Calculations on the (110) surface of GeNiSi (F-43m) (5.9 Å film) with PBEsol yield a density of states within about 0.2 eV of the Fermi level of 0.557 states/eV per atom.